Formula & Symmetry & Case & Method & Remark & Substitution energy [eV] \\
\hline
C$_{8}$Hf$_{7}$Ti & C2/m & niobium on the hafnium site (site 4 of 4), site fraction 1/14 & HSE06 & - & 0.33 \\
ZnGeO3 & Pnma & Sn substituting for Zn, 1 in 8 & HSE06 & doubtful: it includes the strain energy of another functional's geometry & 3.33 \\
tetragonal SrTiO3 & I4/mcm & Y substituting for Ti, 1 in 8 & MACE-MPA-0 (machine-learned potential) & - & 1.94 \\
LaRh$_{4}$Sn$_{6}$ & I-42m & indium on the tin site (site 1 of 2), site fraction 1/18 & r²SCAN & - & -0.33 \\
rock-salt InP & - & tellurium on the phosphorus site, site fraction 1/27 & r²SCAN+rVV10+SOC & doubtful: it includes the strain energy of another functional's geometry & -0.28 \\
CdSe$_{2}$Te$_{3}$Zn$_{4}$ & Cm & phosphorus on the tellurium site (next to 3 Cd and 1 Zn), site fraction 1/9 & SOGGA & doubtful: it includes the strain energy of another functional's geometry & 0.87 \\
In4GaAlN6 & R3 & O substituting for N (next to 4 In), 1 in 12 & vdW-DF-cx & doubtful: it includes the strain energy of another functional's geometry & -1.93 \\
AgCu$_{4}$Gd & F-43m & lithium on the copper site, site fraction 1/16 & r²SCAN & doubtful: it includes the strain energy of another functional's geometry & 0.18 \\
MAX-phase GaNTi$_{2}$ & - & gold on the gallium site, site fraction 1/8 & PBEsol & - & 0.38 \\
Al$_{3}$IrLa & I4mm & gadolinium on the lanthanum site, site fraction 1/5 & r²SCAN & - & 0.20 \\
N$_{2}$Pt & Pa-3 & niobium on the platinum site, site fraction 1/8 & r²SCAN-L & doubtful: it includes the strain energy of another functional's geometry & -0.70 \\
CuIrSc$_{2}$ & Fm-3m & zirconium on the scandium site, site fraction 1/16 & PET-OMat-S (machine-learned potential) & - & 0.20 \\
Ba$_{2}$MgSi$_{4}$Zn$_{3}$ & P-4m2 & gallium on the zinc site (4-fold site), site fraction 1/12 & HSE06 & - & -0.28 \\
Ir$_{2}$Pt & Cmcm & zinc on the platinum site, site fraction 1/12 & PET-OMat-S (machine-learned potential) & - & -0.49 \\
Ca$_{2}$NiZn$_{7}$ & C222 & silver on the zinc site (site 2 of 5), site fraction 1/21 & PBEsol & doubtful & 0.15 \\
AlO$_{4}$W & Cmmm & tantalum on the tungsten site, site fraction 1/4 & N12 & doubtful: it includes the strain energy of another functional's geometry & -2.60 \\
rock-salt GaTe & Fm-3m & Au substituting for Ga, 1 in 16 & TM & doubtful: it includes the strain energy of another functional's geometry & 0.25 \\
Hf$_{2}$N$_{3}$Na & P-3m1 & strontium on the sodium site, site fraction 1/4 & LDA & doubtful: it includes the strain energy of another functional's geometry & -0.99 \\
CdS$_{2}$Se$_{4}$Zn$_{5}$ & P3m1 & phosphorus on the selenium site (site 1 of 4), site fraction 1/12 & WC & doubtful: it includes the strain energy of another functional's geometry & 1.92 \\
AgInSe$_{2}$ & R-3m & magnesium on the silver site, site fraction 1/7 & r²SCAN+SOC & doubtful: it includes the strain energy of another functional's geometry & -2.35 \\
Hf$_{3}$Te$_{2}$ & I4/mmm & iron on the hafnium site (13-fold site), site fraction 1/15 & LDA & doubtful: it includes the strain energy of another functional's geometry & 1.90 \\
Rh3Al & I4/mmm & Ge substituting for Al, 1 in 8 & PBEsol & - & 0.84 \\
Ir2NiCu2Al3 & Cmm2 & Pd substituting for Ni, 1 in 4 & PBEsol & - & -0.22 \\
K2PbSeTe & P-1 & Ge substituting for Pb, 1 in 6 & r²SCAN & - & 0.57 \\
CdN$_{2}$Si & I-42d & antimony on the silicon site, site fraction 1/8 & SevenNet-l3i5 (machine-learned potential) & - & 4.73 \\
Pd$_{2}$Ti & I4/mmm & gallium on the palladium site, site fraction 1/18 & r²SCAN & - & -0.69 \\
HfN$_{8}$Ti$_{7}$ & C2/m & zirconium on the titanium site (site 4 of 4), site fraction 1/21 & PBEsol & - & 0.42 \\
TaSe2 & P-6m2 & Cd substituting for Ta (site 3 of 3), 1 in 12 & HSE06+D3(BJ) & - & 3.45 \\
NiAs-type AlP & P6$_{3}$/mmc & palladium on the aluminum site, site fraction 1/24 & r²SCAN-L & doubtful: it includes the strain energy of another functional's geometry & 0.71 \\
Cu3SbS4 & Pmn21 & Ga substituting for Cu (site 2 of 2), 1 in 12 & PBEsol & - & -0.72 \\
InPd$_{3}$Ti$_{2}$ & P-3m1 & zinc on the palladium site (next to 1 In, 6 Pd and 7 Ti), site fraction 1/18 & HSE06 & - & 0.54 \\
C$_{2}$NbSc & P6$_{3}$/mmc & lanthanum on the scandium site, site fraction 1/8 & BLYP & doubtful: it includes the strain energy of another functional's geometry & 3.86 \\